compound  symmetry  case  theory  remark  result
SrAlInSnO₆  R3  biaxial ε∥ = +1%, (112̄0) plane  PET-OMat-S (machine-learned potential)  -  cell volume per atom 15.1 Å³/atom
Ba2Cd2O2SeTe  P3m1  -  r²SCAN  -  mh* (harmonic average over directions) 0.390 m₀
LaS₂  Immm  -  r²SCAN  -  calculated bandgap energy 1.96 eV
Ag₂Au₂SeS  Pm  -  WC  doubtful: it includes the strain energy of another functional's geometry  E_mix (ref. AgAuS and AgAuSe, both P21/m) 4.093 meV per atom